Simulation summary

1. ZrNbMoN3 (space group P-3m1), neutral H interstitial, 48-atom cell: r2SCAN+SOC density of states within about 0.4 eV of the Fermi energy 0.369 states/eV per atom
2. trigonal PtTe₄Ti (space group P3̄m1), neutral Va(Te) defect (next to 3 Pt), 24-atom host supercell, chemical potentials taken from the elemental phases: r2SCAN+SOC (remark: doubtful: it includes the strain energy of another functional's geometry) formation enthalpy 1.6 eV
3. monoclinic NZr₆ (space group C2/m), P(N) defect, site fraction 1/4: DFT-HSE06 density of states within about 0.4 eV of the Fermi energy 0.579 states/eV per atom
4. rhombohedral Cl₆K₃Y (space group R3̄): DFT-HSE06 ΔEf -2.3 eV/atom